[ωB97M-V with measured sublimation enthalpies] the reaction Ru(CH2CHCHCH2)(PhEt)(g) + 4 CH3CH(CH3)OH(g) → Ru(s) + 4 CH3C(CH3)O(g) + 6 C2H4(g), PhEt: ethylbenzene (remark: this method missed its lab check): reaction enthalpy at 298 K = 3.10 eV
[CCSD(T) with measured sublimation enthalpies] the reaction Mo(CH2CHCH2)Cp(CO)2(g) + 7 H2(g) → Mo(s) + CH2CCH2(g) + 2 CO(g) + 5 CH4(g): reaction enthalpy at 298 K = -2.86 eV
[ωB97M-V with measured sublimation enthalpies and rev-vdW-DF2's formation energy of the solid] reaction Ru(tmm)(CO)3(g) + Al(CH3)3(g) → RuAl(s) + 2 CH3CCH(g) + 3 CO(g) + 3/2 H2(g) + CH4(g), tmm: trimethylenemethane (remark: this method missed its lab check): reaction enthalpy at 298 K = 2.75 eV
[ωB97M-V with measured sublimation enthalpies and rev-vdW-DF2's formation energy of the solid] the reaction Ti(CH3)2Cp2(g) + Si2H6(g) → TiSi2(s) + 2 CpH(g) + 1/2 C2H4(g) + 2 H2(g) + CH4(g) (remark: this method missed its lab check): reaction enthalpy at 298 K = -0.96 eV
[CCSD(T) with measured sublimation enthalpies and rev-vdW-DF2's formation energy of the solid] the reaction MoCl5(g) + 39/4 SiH2I2(g) → MoSi2(s) + 5/4 SiCl4(g) + 13/2 SiHI3(g) + 13/2 H2(g): reaction enthalpy at 298 K = -6.93 eV
[CCSD(T) with measured sublimation enthalpies] reaction Ir(hfac)(CO)2(g) + HCOOH(g) → Ir(s) + 2 CF3CHO(g) + 4 CO(g) + 1/2 H2(g), hfac: hexafluoroacetylacetonate: reaction enthalpy at 298 K = 2.88 eV
[ωB97M-V with measured sublimation enthalpies and rev-vdW-DF2's formation energy of the solid] reaction Ni(dmap)2(g) + AlH3(N(CH3)3)(g) → NiAl(s) + 2 CH3N(CH3)CH2C(CH3)O(g) + N(CH3)3(g) + 5/2 H2(g), dmap: 1-dimethylamino-2-propoxide (remark: this method missed its lab check): reaction enthalpy at 298 K = -0.48 eV
[CCSD(T) with measured sublimation enthalpies and rev-vdW-DF2's formation energy of the solid] reaction 2 Ni(tmeda)Cl2(g) + 7 Al(C2H5)3(g) → Ni2Al3(s) + 4 Al(C2H5)2Cl(g) + 2 tmeda(g) + 13 C2H4(g) + 13/2 H2(g), tmeda: tetramethylethylenediamine: reaction enthalpy at 298 K = 4.81 eV
[ωB97M(2) with measured sublimation enthalpies] the reaction Pt(acac)2(g) + 19/2 O2(g) → Pt(s) + 6 CO2(g) + 4 CO(g) + 7 H2O(g), acac: acetylacetonate (remark: the same calculation in ωB97M-V missed its lab check): reaction enthalpy at 298 K = -39.30 eV
[ωB97M-V with measured sublimation enthalpies and rev-vdW-DF2's formation energy of the solid] the reaction 1/2 [CoCl2]2(g) + 5/4 Si2H6(g) → CoSi2(s) + 1/2 SiCl4(g) + 15/4 H2(g) (remark: this method missed its lab check): reaction enthalpy at 298 K = -3.82 eV
[ωB97M-V with measured sublimation enthalpies and rev-vdW-DF2's formation energy of the solid] reaction Ni(CH2CHCH2)2(g) + 2 SiH2I2(g) → NiSi(s) + SiI4(g) + 2 C2H4(g) + C2H2(g) + 2 H2(g) (remark: this method missed its lab check): reaction enthalpy at 298 K = -0.20 eV
[ωB97M-V with measured sublimation enthalpies] reaction Rh(acac)3(g) + 69/4 O2(g) → Rh(s) + 15 CO2(g) + 21/2 H2O(g), acac: acetylacetonate (remark: this method missed its lab check): reaction enthalpy at 298 K = -74.57 eV
[CCSD(T) with measured sublimation enthalpies and rev-vdW-DF2's formation energy of the solid] reaction 1/2 [ScBr3]2(g) + 5/4 Si2H6(g) → ScSi(s) + 3/2 SiBr2(g) + 15/4 H2(g): reaction enthalpy at 298 K = 3.22 eV